DFT results

We ran DFT-r2SCAN on LaNiO$_6$As (P2$_1$/m, no. 11) and found that its net spin moment is 0.00 μB/atom.
We ran DFT-r2SCAN on ZrAl$_3$MgN$_5$ (R3m, no. 160) and found that its net spin moment is 0.00 μB/atom.
We ran DFT-r2SCAN on Al$_2$Fe$_2$NiTe$_3$ (P$\bar{3}$m1, no. 164) and found that its net spin moment is 0.00 μB/atom.
We ran DFT-r2SCAN on Cu2NiMnO4 (C2/c) and found that its net spin moment is 0.00 μB/atom.
We ran DFT-r2SCAN on Sn$_2$Ba$_6$NBr (R$\bar{3}$, no. 148) and found that its net spin moment is 0.00 μB/atom.
We ran r²SCAN+rVV10 on Cs2GeCl4 (Cmcm) and found that its net spin moment is 0.00 μB/atom.
When Mn$_2$Ba$_3$O$_8$ (R$\bar{3}$m, no. 166) is calculated with r²SCAN+U, the net spin moment is 0.00 μB/atom.
We ran r²SCAN+rVV10 on NiVMgLi$_5$As$_4$ (I222, no. 23) and found that its net spin moment is 0.00 μB/atom.
We ran DFT-HSE06 on Tl2Ca2Pb2Mg3Ge4S16 (I-42d) and found that its net spin moment is 0.00 μB/atom.
We ran r²SCAN+rVV10 on NbRbS$_2$ (P6$_3$/mmc, no. 194) and found that its net spin moment is 0.00 μB/atom.
When NdTh2As4 (No. 122) is calculated with DFT-r2SCAN (remark: 4f moments left out), the net spin moment is 0.00 μB/atom.
We ran DFT-HSE06 on anti-bixbyite Mg$_3$N$_2$ and found that its net spin moment is 0.00 μB/atom.